Calculated properties

| crystal | symmetry | functional | remark | result |
|---|---|---|---|---|
| ordered Hg$_{0.5}$Cd$_{0.5}$Te$_{0.5}$S$_{0.5}$ | #160 | HSE06 with spin–orbit coupling | - | 300 K intrinsic carrier concentration 5.5e+17 cm⁻³; 600 K intrinsic carrier concentration 2.8e+18 cm⁻³; 900 K intrinsic carrier concentration 7.1e+18 cm⁻³ |
| hexagonal indium(III) nitride | - | r2SCAN with spin–orbit coupling | The undoped crystal's own electrons and holes change the coefficient by 10 μV/K or more up to 10¹⁹ per cm³ at 300 K, up to 10²⁰ at 600 K and up to 10²⁰ at 900 K, and the second set's often at heavier doping and lower temperature too. Those values, of which some even have their sign reversed, hang on the gap, and on giving electrons and holes the same relaxation time. r2SCAN usually makes a gap too narrow. HSE06 gives these bands a gap of 0.68 eV | 300 K intrinsic carrier concentration 4.3e+17 cm⁻³; 600 K intrinsic carrier concentration 3e+18 cm⁻³; 900 K intrinsic carrier concentration 8.8e+18 cm⁻³ |
| Ga$_2$In$_6$PtO$_8$ | #225 | HSE06 with spin–orbit coupling | - | 900 K intrinsic carrier concentration 1.3e+16 cm⁻³ |
| platinum(IV) sulfide | #166 | r2SCAN with spin–orbit coupling | The undoped crystal's own electrons and holes change the coefficient by 10 μV/K or more up to 10¹⁸ per cm³ at 900 K, and the second set's often at heavier doping and lower temperature too. Those values hang on the gap, and on giving electrons and holes the same relaxation time. r2SCAN usually makes a gap too narrow. HSE06 gives these bands a gap of 2.11 eV | 900 K intrinsic carrier concentration 5.3e+16 cm⁻³ |
| D022 tantalum trialuminide | #139 | r2SCAN with spin–orbit coupling | The undoped crystal's own electrons and holes change the coefficient by 10 μV/K or more up to 10²¹ per cm³ at 300 K, up to 10²¹ at 600 K and up to 10²¹ at 900 K, and the second set's often at heavier doping and lower temperature too. Those values, of which some even have their sign reversed, hang on the overlap, and on giving electrons and holes the same relaxation time. HSE06 gives these bands no gap | 300 K intrinsic carrier concentration 3.4e+20 cm⁻³; 600 K intrinsic carrier concentration 4.5e+20 cm⁻³; 900 K intrinsic carrier concentration 5.7e+20 cm⁻³ |
| 2H delafossite silver indium oxide | - | r2SCAN with spin–orbit coupling | The undoped crystal's own electrons and holes change the coefficient by 10 μV/K or more up to 10¹⁸ per cm³ at 600 K and up to 10¹⁹ at 900 K, and the second set's often at heavier doping and lower temperature too. Those values, of which some even have their sign reversed, hang on the gap, and on giving electrons and holes the same relaxation time. r2SCAN usually makes a gap too narrow. HSE06 gives these bands a gap of 1.64 eV | 600 K intrinsic carrier concentration 1.3e+17 cm⁻³; 900 K intrinsic carrier concentration 2.3e+18 cm⁻³ |
| indium monoxide | #139 | HSE06 with spin–orbit coupling | - | 900 K intrinsic carrier concentration 1.4e+15 cm⁻³ |
| platinum diselenide | #166 | r2SCAN with spin–orbit coupling | The undoped crystal's own electrons and holes change the coefficient by 10 μV/K or more up to 10¹⁹ per cm³ at 600 K and up to 10²⁰ at 900 K, and the second set's often at heavier doping and lower temperature too. Those values, of which some even have their sign reversed, hang on the gap, and on giving electrons and holes the same relaxation time. r2SCAN usually makes a gap too narrow. HSE06 gives these bands a gap of 0.76 eV | 300 K intrinsic carrier concentration 8.8e+15 cm⁻³; 600 K intrinsic carrier concentration 2.2e+18 cm⁻³; 900 K intrinsic carrier concentration 1.8e+19 cm⁻³ |
| Ag$_2$BaSiSe$_2$S$_2$ | #5 | r2SCAN with spin–orbit coupling | - | 600 K intrinsic carrier concentration 5e+14 cm⁻³; 900 K intrinsic carrier concentration 3.2e+16 cm⁻³ |
| HgCu$_2$GeSe$_2$S$_2$ | #5 | r2SCAN with spin–orbit coupling | The undoped crystal's own electrons and holes change the coefficient by 10 μV/K or more up to 10¹⁹ per cm³ at 300 K, up to 10²⁰ at 600 K and up to 10²⁰ at 900 K, and the second set's often at heavier doping and lower temperature too. Those values, of which some even have their sign reversed, hang on the gap, and on giving electrons and holes the same relaxation time. r2SCAN usually makes a gap too narrow. HSE06 gives these bands a gap of 0.74 eV | 300 K intrinsic carrier concentration 5.3e+17 cm⁻³; 600 K intrinsic carrier concentration 4e+18 cm⁻³; 900 K intrinsic carrier concentration 1.3e+19 cm⁻³ |
| GST124 | #160 | HSE06 with spin–orbit coupling | - | 300 K intrinsic carrier concentration 8.9e+18 cm⁻³; 600 K intrinsic carrier concentration 1.9e+19 cm⁻³; 900 K intrinsic carrier concentration 3.8e+19 cm⁻³ |
| BeGeAsP | Cc | r2SCAN with spin–orbit coupling | The undoped crystal's own electrons and holes change the coefficient by 10 μV/K or more up to 10¹⁸ per cm³ at 900 K, and the second set's often at heavier doping and lower temperature too. Those values hang on the gap, and on giving electrons and holes the same relaxation time. r2SCAN usually makes a gap too narrow. HSE06 gives these bands a gap of 1.33 eV | 600 K intrinsic carrier concentration 4.5e+15 cm⁻³; 900 K intrinsic carrier concentration 2e+17 cm⁻³ |